We ran vdW-DF-cx on the (10-10) surface of SrCu3Si2 (P63/mmc) (10.4 Å film) and found that its electronic density of states near the Fermi level (within about 0.2 eV) is 0.341 states/eV per atom. We ran HSE on the (010) surface of Ag2SnTe3 (Fdd2) (6.8 Å film) and found that its workfunction is 5.22 eV. We ran HSE on orthorhombic GaBiO4 (gallium bismuth oxide) (Cmmm, no. 65) and found that its calculated band gap is 1.05 eV. When the (010) surface of Y3Zn2Si4 (C2/m) (8.1 Å film) is calculated with HSE, the electronic density of states near the Fermi level (within about 0.2 eV) is 0.342 states/eV per atom.